Calculated properties

DFT-PBEsol predicts that monoclinic RbLi2AcSb2 in C2/m, monoclinic has a B0 of 25 GPa.